DFT results

[r2SCAN on r2SCAN+rVV10 geometries] hydroxylated m-ZrO2(-111) at a bridging OH coverage of 4.5 nm⁻², O atom (bonded to C, and to Zr of the surface) of intact adsorbed CoCp(CO)2, surface concentration Γ = 0.75 nm⁻² (remark: less sure, as electrons probably drifted into a level that the hole pulls down): Bader charge of O with the core hole (hole charge included) = -0.72 e, screening electrons gained by the adsorbate with the core hole (Bader count, which overstates charge transfer) = 0.11
[r2SCAN on r2SCAN+rVV10 geometries] hydroxylated monoclinic HfO2 (-111) facet with 2.3 terminal OH and 2.3 μ-OH groups per nm², surface O atom (bonded to Hf, and to W of the adsorbate; accepting an H bond from O; level with the adsorbate-free surface's top heavy atom) beside the adsorbed product of the step O-W(NtBu)2(NMe2)* + H2O → O-W(NtBu)2(OH)* + HNMe2 (earlier: W(NtBu)2(NMe2)2 binds at O-H and loses NMe2 as HNMe2), surface concentration Γ = 0.76 nm⁻² (remark: the product may have lower forms): ground-state Bader charge of O = -1.16 e, Bader charge of O with the core hole (hole charge included) = -0.72 e
[r2SCAN on r2SCAN+rVV10 geometries] α-cristobalite SiO2(101) surface with 4.9 single silanol groups per nm², O atom (in C5H15N2O3Sn; bonded to 2 O) of the adsorbed product of the step O-SnMe(NMe2)2* + O3 → O-Sn(NMe2)2(OOOMe)* (earlier: SnMe(NMe2)3 binds at O-H and loses NMe2 as HNMe2), surface concentration Γ = 0.61 nm⁻² (remark: the product may have lower forms): ground-state Bader charge of O = -0.07 e
[r2SCAN on r2SCAN+rVV10 geometries] hydroxylated hexagonal La2O3(0001), with 10.0 OH per nm², surface O atom (bonded to 2 H and La; donating an H bond to O; 0.1 Å above the adsorbate-free surface's top heavy atom) beside intact adsorbed acetylacetone (enol), coverage 0.83 per nm² (remark: one of several forms of this termination; the surface is metastable, as it has a lower form; at best metastable, as a reacted form is lower; a bond of the surface opens; a little less sure, as it converged slowly): Bader charge of O with the core hole (hole charge included) = -0.85 e